Calculated properties

formula  symmetry  case  theory  PBEsol frequency of the lowest zone-center optical mode (imaginary given as negative) [cm⁻¹]  highest Γ-point phonon frequency without LO-TO splitting (PBEsol) [cm⁻¹]  lowest phonon frequency at cell-doubling q-points (PBEsol, negative if imaginary) [cm⁻¹]  most negative imaginary-mode wavenumber calculated with the PBEsol functional (0 if none) [cm⁻¹]  maximum lattice vibrational frequency at the PBEsol level [cm⁻¹]  PBEsol mean phonon frequency ⟨ω⟩ [cm⁻¹]
Li₄Hf₁₆Pd₁₇Sn₁₇  No. 82  element: Sn  PBEsol, harmonic  58  465  31  0  466  156
BaPtAs  P-6m2  -  PBEsol, harmonic  72  201  49  0  213  102